## C2 Cr1 N2 Nb3 in P3m1, cell parameters taken from Nb₃MoC₂N₂
r2SCAN results
mean density of states in a window of roughly ±0.2 eV centred on EF: 0.555 states/eV per atom

## Ni8 Ru1 in I4/mmm
MACE-MPA-0 (machine-learned potential) results
remark: without LO-TO splitting
highest optical phonon frequency at Γ: 244 cm^-1

## bunsenite (NiO), (001) in-plane biaxial strain of +0.8%
HSEsol results
remark: not the ground state
net magnetic moment μ: 1.00 Bohr magnetons per atom

## La4 O1 Sc2 in I4/mmm
LDA results
mean density of states in a window of roughly ±0.2 eV centred on EF: 1.293 states/eV per atom

## Ti3Fe2Pd in P4/mmm, +2% biaxial strain in the (001) plane
r2SCAN results
a-axis lattice constant: 2.949 Å
cell parameter along the c axis: 9.596 Å
mass per unit volume: 7.197 g/cm^3
average nearest-neighbor distance: 2.591 Å
shortest center-to-vertex distance in the Pd coordination polyhedron: 2.781 Å
distance from palladium to the furthest atom in its first coordination sphere: 2.949 Å

## Fe1 Ga4 Ir3 in Im3̄m
PBEsol results
mean density of states in a window of roughly ±0.2 eV centred on EF: 0.228 states/eV per atom

## As2 S1 Te2 in P2/m
BEEF-vdW results
average electron effective mass: 0.19 mₑ

## Al1 B6 P7 in R3
PBEsol results
formation energy: -0.34 eV atom⁻¹

## ScAgV2O7 in C2, -1.6% uniaxial strain along [100]
PET-OMat-S (machine-learned potential) results
mean atomic volume: 14.3 Å3/atom

## Cd1 O6 Sn3 Zn2 in Cmm2
vdW-DF-cx results
remark: doubtful: it includes the strain energy of another functional's geometry
formation energy: -1.14 eV atom⁻¹

## Cu1 H3 K1 in P6₃/mmc
rVV10 results
mean density of states in a window of roughly ±0.2 eV centred on EF: 0.217 states/eV per atom

## Cr3Rh4 in I4/mmm, -1.5% biaxial strain in the (001) plane
PBEsol results
mean density of states in a window of roughly ±0.2 eV centred on EF: 0.944 states/eV per atom
elastic strain energy: 8.162 meV per atom
half-trace of the in-plane stress tensor (compression negative): -7.153 GPa